Calculated properties

MgAsF₅ (No. 71) by PBEsol => formation energy per atom -2.56 eV/atom
ordered Sn₀.₁₂₅Ge₀.₁₂₅Si₀.₇₅ (No. 82), ε_biax = +1.2% in the (100) plane by TASK => electron band mass 0.27 m0
Nb3MoSi2 (Fmm2) by LDA => calculated bandgap energy 0.00 eV
La₂TiZnSb₂O₂ (No. 115) by SevenNet-l3i5 (machine-learned potential) => formation energy per atom -1.74 eV/atom